DFT results

Crystal; Space group; Theory; Result
antifluorite Li₂Se; -; HSE06; calculated direct band gap 4.39 eV
HfWO₄; P2₁/c, monoclinic; r2SCAN; formation energy per atom -2.8 eV per atom
Na₃SbS₄; I4̄2m, tetragonal; PBE; "crystal density 2.24 g/cm^3; cohesive energy per atom 3.03 eV per atom"
CaTaB₄; P6/mmm, hexagonal; PBE; calculated band gap 0.0 eV